DFT results

compound  space group  theory  remark  energy of mixing from BaPbNb2O6 and BaPbZr2O6 in the P4/mmm structure [meV/atom]
tetragonal BaPbZrNbO$_{6}$  I4/mmm, no. 139  DFT (PBEsol)  doubtful: the cell and its end members may not have kept one structure  14.33